Calculated properties

crystal, space group, case, theory, result, measured
trigonal GeSb2Br2, P-3m1, -, r2SCAN+rVV10, density 4.90 g/cm³; decomposition energy (negative if stable) 69 meV atom⁻¹; cohesion energy 2.82 eV atom⁻¹, -
SnWO4, Pnma, -, r2SCAN, density 5.21 g/cm³; cohesion energy 5.72 eV atom⁻¹, -
kyawthuite (BiSbO4), -, -, "a calculation of effective masses (r2SCAN on HSE06's structure, without spin-orbit coupling)", energy separation to the next band at the valence band maximum 0.21 eV, -
orthorhombic NbNi2Te2, Pnma, -, r2SCAN+rVV10, E_f -0.40 eV atom⁻¹, -
monoclinic Sc2OSe2, C2/m, -, HSE06, calculated minimum direct energy gap 2.48 eV; calculated SOC-corrected band gap 1.89 eV, -
ZnBePN3, Cc, -, HSE06, calculated minimum direct energy gap 6.40 eV, -
tetragonal AgCu2AsS4, I-4, -, HSE06+D3, E_f -0.20 eV atom⁻¹, -
triclinic Li6CdZn5V5SbO24, P1, -, PBEsol, bulk modulus B 61 GPa, -
cubic SrLaCrGeO6, F-43m, -, r2SCAN+rVV10, density 6.58 g/cm³; decomposition energy (negative if stable) 18 meV atom⁻¹; cohesion energy 6.00 eV atom⁻¹, -
tetragonal MoO3, I-42d, -, r2SCAN, density 3.53 g/cm³; decomposition energy (negative if stable) 25 meV atom⁻¹; cohesion energy 5.58 eV atom⁻¹, "MoO3 (Pnma): density 4.69 g/cm³ (298 K); MoO3 (rhombic, Pnma): cohesive energy 5.5367 eV per atom (0 K)"
cubic PaRu2In(110), Fm-3m, -, r2SCAN+rVV10, surface formation energy 1.33 J/m^2, -
orthorhombic In4Ga2O9, Cmcm, -, HSE06, calculated minimum direct energy gap 3.05 eV; calculated SOC-corrected band gap 2.98 eV; density 6.82 g/cm³; decomposition energy (negative if stable) 26 meV atom⁻¹, -
Ba4CuTi3O12, C2/m, -, r2SCAN+U, E_f -2.96 eV atom⁻¹, -
rhombohedral HfTiCN, R3m, -, PBEsol, density 9.74 g/cm³; decomposition energy (negative if stable) 54 meV atom⁻¹; DOS at the Fermi level 0.31 per eV per atom, -
triclinic Ni3Pt5, P-1, -, r2SCAN, E_f -0.07 eV atom⁻¹, -
monoclinic ZrTa2C3, C2/m, -, r2SCAN, V/N 11.7 Å^3/atom, -
orthorhombic Nd2Ni2Sn(011), Immm, spin polarization neglected, r2SCAN, surface formation energy 1.18 J/m^2, -
Zr15Ge6C10, P-3m1, -, r2SCAN, E_f -0.92 eV atom⁻¹, -
rhombohedral AcThB4C2, R-3m, -, r2SCAN, V/N 13.2 Å^3/atom, -
orthorhombic SrAu2SiS4, I222, -, r2SCAN, V/N 23.8 Å^3/atom, -
trigonal Y2ZrC2(0001), P-3m1, -, r2SCAN+rVV10, electron work function 3.66 eV, -
rhombohedral MgHfO3, R-3, -, HSE06, E_f -3.25 eV atom⁻¹, -
orthorhombic Ba5Ta6O18, Pmmm, -, r2SCAN, net magnetization 0.00 μB per atom, -
monoclinic Mg2AlGe2P5, P21, -, HSE06, calculated minimum direct energy gap 2.21 eV; calculated SOC-corrected band gap 2.10 eV, -